Sr2CaTeO6 in R-3 | DFT-r2SCAN | vibrational contribution to the free energy at 50 K: 60 meV/atom | vibrational contribution to the free energy at 100 K: 58 meV/atom | vibrational contribution to the free energy at 200 K: 45 meV/atom | vibrational contribution to the free energy at 298 K: 25 meV/atom | vibrational contribution to the free energy at 600 K: -73 meV/atom | vibrational contribution to the free energy at 1000 K: -260 meV/atom
Mg3MnNi2 in Fd-3m | DFT-r2SCAN | vibrational contribution to the free energy at 50 K: 38 meV/atom | vibrational contribution to the free energy at 100 K: 36 meV/atom | vibrational contribution to the free energy at 200 K: 22 meV/atom | vibrational contribution to the free energy at 298 K: -2 meV/atom | vibrational contribution to the free energy at 600 K: -118 meV/atom | vibrational contribution to the free energy at 1000 K: -330 meV/atom
CsMnBr3 in P63/mmc | r2SCAN+U+rVV10 | vibrational contribution to the free energy at 50 K: 16 meV/atom | vibrational contribution to the free energy at 100 K: 7 meV/atom | vibrational contribution to the free energy at 200 K: -25 meV/atom | vibrational contribution to the free energy at 298 K: -69 meV/atom | vibrational contribution to the free energy at 600 K: -249 meV/atom | vibrational contribution to the free energy at 1000 K: -548 meV/atom
Ba2CuScO4 in P4/mmm | DFT-r2SCAN | vibrational contribution to the free energy at 50 K: 48 meV/atom | vibrational contribution to the free energy at 100 K: 45 meV/atom | vibrational contribution to the free energy at 200 K: 30 meV/atom | vibrational contribution to the free energy at 298 K: 6 meV/atom | vibrational contribution to the free energy at 600 K: -107 meV/atom | vibrational contribution to the free energy at 1000 K: -314 meV/atom